Simulation summary

Mg at the coincidence-site interface joining Cu(001) to TiN(001), area per solute 0.83 nm², supercell with 13:9 surface cells, rotation angle 33.7°, in-plane strains in TiN of 1.5% and 1.5%; DFT-r2SCAN (remark: not checked against measurements; an idealized interface, with no sites tried inside the TiN); free-surface segregation energy from a substitutional site in bulk Cu (negative if bound) (solute on the TiN fracture surface): 1.08 eV